B3LYP-D4/C-PCM with 12 explicit outer waters predicts that the [Hf(C6H4O2)(H2O)6]2+ cation in aqueous media (dodecahedral, singlet, ligand bound by 2 phenolic O; ligand, in any protonation state: catecholate) has an average bond distance between Hf and the ligand's phenolic O of 2.125 Å, a mean bond length ⟨Hf–Ow⟩ of 2.265 Å, a number of hydrogen bonds accepted from the solute by outer-shell water molecules of 9 and a number of hydrogen bonds accepted from outer-sphere water molecules of 2.